First-principles data

| formula | symmetry | case | method | remark | WF [eV] |
|---|---|---|---|---|---|
| (110)-oriented PtCu2Al surface | F-43m | thickness t = 6.3 Å | r²SCAN | - | 4.90 |
| V4WRu | Cmmm | (100) surface, 6.3 Å film | PBEsol | - | 4.81 |
| PtCu4 | I4/m | (001) surface, 7.4 Å film | SOGGA | doubtful: the k-mesh, or the interpolation on it, may be too coarse | 4.83 |
| rhodium sesquioxide(II) | - | (010) face, thickness t = 10.3 Å | r2SCAN+SOC | - | 5.53 |
| PdAgSn2 | - | (11-20)-oriented slab, ~10 Å thick | optB88-vdW | - | 4.58 |
| Pt4CuSn | C2/m | (100) surface, 4.4 Å film | r²SCAN | - | 5.13 |
| dizirconium silicide (Zr2Si) | I4/mmm | (100) face, thickness t = 3.9 Å | r²SCAN | - | 3.53 |
| (11-20)-oriented Rh2Co4Pt surface | R3m | thickness t = 6.5 Å | r²SCAN | - | 4.55 |
| hafnium disulphide (HfS2) | - | P_S center in a sheet, 1 out of 24 | PBEsol | doubtful | 6.33 |
| (100)-oriented TaCo4Al3 surface | I4/mmm | thickness t = 4.1 Å | PBEsol+SOC | - | 4.90 |
| (0001)-oriented Fe4CoGa2 surface | R-3m | thickness t = 5.8 Å | PBEsol | - | 4.04 |
| (11-20)-oriented Mg4IrPtAl2 surface | P-6m2 | thickness t = 4.3 Å | HSE06 | - | 3.65 |